DFT results

MoCo$_3$Si$_4$ (space group R3) / DFT-r2SCAN / unit-cell parameter a 6.376 Å / c-axis length 8.015 Å / ρ 6.798 g/cc / mean nearest-neighbour distance 2.309 Å
YLuInF$_7$ (space group Amm2), at the lattice parameters of LuScInF$_7$ / DFT-r2SCAN / lowest zone-center optical phonon frequency (negative if imaginary) -87.46 cm-1 / orientationally averaged electronic relative permittivity ε$_r$,∞ 2.670 / static refractive index n(0) averaged over directions 1.634
MnFeNi10 (space group C2/m) / MACE-MPA-0 (machine-learned potential) / V/N 11.2 Å³ per atom
Cs2ZnCl4 (space group I4/mmm) / DFT-HSE06 / compression modulus 16 GPa
tellurium dioxide (space group Pmc2$_1$) / PET-OMat-S+D3(BJ) (machine-learned potential) / lowest zone-center optical phonon frequency (negative if imaginary) -60.42 cm-1
SrBrCl (space group F$\bar{4}$3m) / DFT (LDA) / V/N 28.6 Å³ per atom
Cd$_5$HgZn$_2$Te$_8$ (space group P3m1) / DFT-r2SCAN / lowest zone-center optical phonon frequency (negative if imaginary) 14.51 cm-1 / κ$_l$,avg (300 K) 1.855 W/(m K) / lattice thermal conductivity perpendicular to the c axis at 300 K 2.039 W/(m K) / κ$_{ph}$ ∥ c at 300 K 1.488 W/(m K) / directionally averaged lattice thermal conductivity at 300 K without isotope scattering 1.878 W/(m K)
MgPbAsP (space group I212121) / DFT-r2SCAN / ρ 5.040 g/cc / mean nearest-neighbour distance 2.588 Å / unit-cell parameter a 6.008 Å / lattice parameter b 6.103 Å / c-axis length 12.13 Å / Pb-site bond length averaged over the 4 nearest neighbours 2.667 Å
LaBiO$_2$Cl$_2$ (space group P4mm) / DFT-r2SCAN / V/N 19.2 Å³ per atom
Y2In (space group P63/mmc), +2.4% uniaxial strain along [1-100], other dimensions held / PET-OMat-S (machine-learned potential) (remark: without LO-TO splitting) / highest Γ-point phonon frequency 151 cm-1
MoSnS4 (space group I-4) / mBEEF / computed E$_{gap}$ 0.24 eV
Mn$_2$Bi (space group P4/nmm) / DFT-PBEsol (remark: not the ground state; doubtful: two programs disagree under PBEsol) / DOS near E$_F$ (about ±0.2 eV) 1.144 states/eV per atom / spin polarization near E$_F$ 8.17 %
CaYAsS (space group R3m) / revPBE0 / computed E$_{gap}$ 1.69 eV
K$_2$VI$_3$F (space group Immm) / HSEsol / highest spin magnetic moment among all atomic sites 2.390 μ_B
AuAlS2 (space group I-42d) / DFT-PBEsol / V/N 20.4 Å³ per atom
CaZnGa3 (space group I-4m2) / BEEF-vdW (remark: without LO-TO splitting) / highest Γ-point phonon frequency 224 cm-1
cubic Laves phase ZrCr$_2$ / DFT-PBEsol (remark: without LO-TO splitting) / highest Γ-point phonon frequency 348 cm-1
Mg2TaO3 (space group C2/m) / DFT-PBEsol (remark: doubtful: it relaxed to a cell whose proportions differ from the given one's by over 8%) / DOS near E$_F$ (about ±0.4 eV) 0.316 states/eV per atom / max. Γ phonon freq. (computed cell) 533.8 cm-1
InGa$_2$AlP$_4$ (space group P$\bar{4}$m2), (001)-plane biaxial strain: +1%, cell clamped out of plane / DFT-r2SCAN / mean nearest-neighbour distance 2.409 Å / shortest P–neighbor distance in the first coordination shell 2.389 Å / largest P–ligand distance in the first coordination shell 2.534 Å
Ti$_2$Ru$_2$NiCuAl$_2$ (space group P$\bar{4}$m2) / DFT-r2SCAN / phonon-limited in-plane resistivity ρ$_{ab}$ at 300 K 22.79 uOhm cm / 300 K lattice-scattering resistivity along c 20.93 uOhm cm / electron-phonon interaction constant lambda 0.340 / electron MFP at 300 K 4.690 nm
PdAuIn$_2$ (space group P4/mmm) / DFT-PBEsol / E$_{form}$ -0.31 eV per atom
Ba$_4$N$_2$HBr (space group R$\bar{3}$m) / DFT-HSE06 / V/N 26.6 Å³ per atom
Mg6GaAl (space group Amm2) / DFT (LDA) / V/N 19.8 Å³ per atom
Ca2SiGe3O10 (space group P-1) / DFT-r2SCAN / orientationally averaged electronic relative permittivity ε$_r$,∞ 3.451 / static refractive index n(0) averaged over directions 1.858
Mn$_2$Ni$_3$Ag (space group P4/mmm) / WC / DOS near E$_F$ (about ±0.2 eV) 0.604 states/eV per atom / spin polarization near E$_F$ 8.57 % / highest spin magnetic moment among all atomic sites 3.173 μ_B
La$_2$ScGe$_2$ (space group Immm) / PET-OMAD-S (machine-learned potential) / V/N 25.6 Å³ per atom
ZrHf$_2$NbN$_4$ (space group P4/mmm) / DFT-r2SCAN / ρ 10.76 g/cc / mean nearest-neighbour distance 2.229 Å / unit-cell parameter a 3.190 Å / c-axis length 9.054 Å / Hf-site bond length averaged over the 6 nearest neighbours 2.259 Å
delafossite PtCoO$_2$, (10$\bar{1}$0) in-plane biaxial strain of +3% / r²SCAN+SOC (remark: doubtful: the average over energy may be far from the value at the Fermi level itself, and can even change the other way) / DOS near E$_F$ (about ±0.2 eV) 0.177 states/eV per atom
TlGaSSe (space group R3m) / vdW-DF2 (remark: doubtful: the gap is so narrow that the bands may be crossed or inverted) / computed min. direct gap 0.140 eV
Pd$_3$FeCu$_2$ (space group P4/mmm) / MS-B86bl / magnetization M 0.65 μB per atom
zinc-blende beryllium sulfide / M06-SX / computed E$_{gap}$ 4.19 eV [experimental value: band gap 5.5 eV]
Zr$_4$PdZn (space group Cmmm) / AM05 / DOS near E$_F$ (about ±0.2 eV) 0.628 states/eV per atom